Simulation summary

- InRbP (010) (C2/m, #12), 10.4 Å film: WC ionization potential (IP) 2.7 eV
- GaZr2Sb3 (P-4m2, #115), W(Zr), 1 in 8: r²SCAN ΔE_sub 2.9 eV